CaO6V2Y (Pc, #7) by r2SCAN+U shifted to the HSE06 gap => computed onset above band gap 0.08 eV, onset of direct absorption at 10 per μm 2.03 eV, efficiency of an ideal solar cell 0.5 μm thick by direct absorption 20.5 %
Cs2KAu3Bi2 (R-3m) by r2SCAN+rVV10 shifted to the HSE06 gap => computed onset above band gap 0.36 eV, onset of direct absorption at 10 per μm 1.91 eV, direct absorption at 589 nm 21 per μm, efficiency of an ideal solar cell 0.5 μm thick by direct absorption 19.7 %
BaBrSeTl (R-3m, #166) by r2SCAN+rVV10 shifted to the HSE06 gap => computed onset above band gap 0.17 eV, onset of direct absorption at 10 per μm 2.92 eV, direct absorption at 589 nm 0.00 per μm, efficiency of an ideal solar cell 0.5 μm thick by direct absorption 8.3 %
Cs2Sr2IrO6 (C2/m) by r2SCAN shifted to the HSE06 gap => computed onset above band gap 0.10 eV, onset of direct absorption at 10 per μm 2.53 eV, direct absorption at 589 nm 0.00 per μm, efficiency of an ideal solar cell 0.5 μm thick by direct absorption 9.8 %
EuHBr (europium hydride bromide) (P4/nmm, #129) by r2SCAN shifted to the HSE06 gap => computed onset above band gap 0.09 eV, onset of direct absorption at 10 per μm 3.18 eV, direct absorption at 589 nm 0.00 per μm, efficiency of an ideal solar cell 0.5 μm thick by direct absorption 10.3 %
AgZn2BO4 (I-42m) by r2SCAN shifted to the HSE06 gap => computed onset above band gap 1.01 eV, onset of direct absorption at 10 per μm 4.32 eV, direct absorption at 589 nm 0.00 per μm, efficiency of an ideal solar cell 0.5 μm thick by direct absorption 1.9 %
Rb2GdYTe4 (P-3m1) by r2SCAN+rVV10 shifted to the HSE06 gap => computed onset above band gap 0.48 eV, onset of direct absorption at 10 per μm 2.85 eV, direct absorption at 589 nm 0.18 per μm, efficiency of an ideal solar cell 0.5 μm thick by direct absorption 13.0 %
Br5MnNa (P-1, #2) by r2SCAN+U+rVV10 shifted to the HSE06 gap => computed onset above band gap 0.24 eV, onset of direct absorption at 10 per μm 0.82 eV, direct absorption at 589 nm 31 per μm, efficiency of an ideal solar cell 0.5 μm thick by direct absorption 12.1 %
Ba2Bi2O2Te3 (C2/m, #12) by r2SCAN+rVV10 shifted to the HSE06 gap => computed onset above band gap 0.16 eV, onset of direct absorption at 10 per μm 2.05 eV, efficiency of an ideal solar cell 0.5 μm thick by direct absorption 23.8 %
BaBi7O24Ti6 (P1, #1) by r2SCAN shifted to the HSE06 gap => computed onset above band gap 0.45 eV, onset of direct absorption at 10 per μm 4.31 eV, direct absorption at 589 nm 4.2 per μm, efficiency of an ideal solar cell 0.5 μm thick by direct absorption 17.9 %
CsC6HO4Cl2·2H2O (P2_1/c, #14) by r2SCAN+rVV10 shifted to the HSE06 gap => computed onset above band gap 0.01 eV, onset of direct absorption at 10 per μm 2.21 eV, direct absorption at 589 nm 2.5 per μm, efficiency of an ideal solar cell 0.5 μm thick by direct absorption 19.6 %
KAg2CuSe2 (C2/m) by r2SCAN shifted to the HSE06 gap => computed onset above band gap 0.11 eV, onset of direct absorption at 10 per μm 2.81 eV, direct absorption at 589 nm 6.3 per μm, efficiency of an ideal solar cell 0.5 μm thick by direct absorption 19.5 %
CdP2 (cadmium diphosphide) (P2_1/c, #14) by r2SCAN shifted to the HSE06 gap => computed onset above band gap 0.08 eV, onset of direct absorption at 10 per μm 2.91 eV, direct absorption at 589 nm 3.7 per μm, efficiency of an ideal solar cell 0.5 μm thick by direct absorption 29.6 %
Cs2Li2PaSe4 (C2/m, #12) by r2SCAN+rVV10 shifted to the HSE06 gap => computed onset above band gap 0.90 eV, onset of direct absorption at 10 per μm 4.43 eV, direct absorption at 589 nm 0.00 per μm, efficiency of an ideal solar cell 0.5 μm thick by direct absorption 5.7 %
Na4RaSb2 (R-3m) by r2SCAN+rVV10 shifted to the HSE06 gap => computed onset above band gap 0.04 eV, onset of direct absorption at 10 per μm 2.08 eV, direct absorption at 589 nm 12 per μm, efficiency of an ideal solar cell 0.5 μm thick by direct absorption 31.1 %
BaP2Sn (I-42d, #122) by r2SCAN+rVV10 shifted to the HSE06 gap => computed onset above band gap 0.47 eV, onset of direct absorption at 10 per μm 2.59 eV, direct absorption at 589 nm 1.8 per μm, efficiency of an ideal solar cell 0.5 μm thick by direct absorption 17.9 %
As16Ca11Si9 (P1, #1) by r2SCAN shifted to the HSE06 gap => computed onset above band gap 0.28 eV, onset of direct absorption at 10 per μm 2.18 eV, direct absorption at 589 nm 7.7 per μm, efficiency of an ideal solar cell 0.5 μm thick by direct absorption 24.4 %
BiFeO5Pa (C2/c, #15) by r2SCAN+U shifted to the HSE06 gap => computed onset above band gap 0.13 eV, onset of direct absorption at 10 per μm 3.76 eV, direct absorption at 589 nm 0.00 per μm, efficiency of an ideal solar cell 0.5 μm thick by direct absorption 11.0 %
BiS6Tl3Y2 (C2/m, #12) by r2SCAN shifted to the HSE06 gap + spin-orbit coupling => computed onset above band gap 0.79 eV, onset of direct absorption at 10 per μm 2.24 eV, direct absorption at 589 nm 3.7 per μm, efficiency of an ideal solar cell 0.5 μm thick by direct absorption 12.4 %
ordered Mg0.5Cd0.5O (R3m, #160) by r2SCAN shifted to the HSE06 gap => computed onset above band gap 0.02 eV, onset of direct absorption at 10 per μm 3.25 eV, direct absorption at 589 nm 0.00 per μm, efficiency of an ideal solar cell 0.5 μm thick by direct absorption 18.3 %
S3SbY (P2_1/m, #11) by r2SCAN+rVV10 shifted to the HSE06 gap => computed onset above band gap 0.54 eV, onset of direct absorption at 10 per μm 2.84 eV, direct absorption at 589 nm 1.7 per μm, efficiency of an ideal solar cell 0.5 μm thick by direct absorption 19.1 %
Au3KTe2 (P-3m1, #164) by r2SCAN+rVV10 shifted to the HSE06 gap => computed onset above band gap 0.69 eV, onset of direct absorption at 10 per μm 2.31 eV, direct absorption at 589 nm 8.8 per μm, efficiency of an ideal solar cell 0.5 μm thick by direct absorption 13.4 %
LaNpO5 (C2/c) by r2SCAN shifted to the HSE06 gap + spin-orbit coupling => computed onset above band gap 0.24 eV, onset of direct absorption at 10 per μm 3.94 eV, direct absorption at 589 nm 0.00 per μm, efficiency of an ideal solar cell 0.5 μm thick by direct absorption 5.4 %
AgGaAt4 (I-4) by r2SCAN shifted to the HSE06 gap + spin-orbit coupling => computed onset above band gap 0.06 eV, onset of direct absorption at 10 per μm 2.23 eV, direct absorption at 589 nm 7.0 per μm, efficiency of an ideal solar cell 0.5 μm thick by direct absorption 30.5 %